Computed values

Crystal; System; Theory; Clamped-ion piezoelectric constant e33 [C/m²]; Internal-strain part of the piezoelectric constant e33 [C/m²]; Clamped-ion elastic constant C33 [GPa]
lithium- and zirconium-codoped wurtzite GaN, with 2.08% and 4.17% of cation sites occupied, respectively; fully relaxed, single Ga45Zr2LiN48 SQS, single domain; r2SCAN+rVV10; -0.88; 1.84; 444